Calculated properties

Task: estimate the r²SCAN+U result for KNiMoF6 (F-43m, No. 216).
Answer: calculated lowest direct bandgap 4.40 eV